Calculated properties

Cu3Ge in P63/mmc, neutral Ge vacancy, 24-atom cell; optPBE-vdW; electronic density of states near the Fermi level (within about 0.4 eV): 0.294 states/eV per atom
Ag1 Ir1 Mo5 Ti1 in Pmm2, Au replacing Ag (Au_Ag), substituted fraction x = 1/4; MS0; electronic density of states near the Fermi level (within about 0.4 eV): 0.932 states/eV per atom
Ir2 Ni1 O6 in P42/mnm; LDA; electronic density of states near the Fermi level (within about 0.4 eV): 0.628 states/eV per atom; spin polarization near E_F: 9.55 %; largest atomic spin magnetic moment: 0.897 μB
Mg1 Sn1 Ti2 in P4/mmm, Au replacing Mg (Au_Mg), substituted fraction x = 1/8; PBEsol; electronic density of states near the Fermi level (within about 0.4 eV): 1.017 states/eV per atom
Co1 Mn2 Ni4 Pd1 in Pmmm, Fe replacing Co (Fe_Co), substituted fraction x = 1/4; PBEsol; electronic density of states near the Fermi level (within about 0.4 eV): 1.202 states/eV per atom; spin polarization near E_F: 15.20 %; total magnetization of the cell: 39.44 μB; largest atomic spin magnetic moment: 3.047 μB
Al2 Mo1 Ru3 in P4/mmm; HSE06; electronic density of states near the Fermi level (within about 0.4 eV): 0.360 states/eV per atom
Fe13 Ge3 in Pm-3m; r2SCAN+rVV10; electronic density of states near the Fermi level (within about 0.4 eV): 0.641 states/eV per atom; spin polarization near E_F: -44.03 %; largest atomic spin magnetic moment: 2.875 μB
Ti5Si3 in P63/mcm, C substituting for Si, 16.7% C; r2SCAN+D3(BJ)-ATM; electronic density of states near the Fermi level (within about 0.4 eV): 0.633 states/eV per atom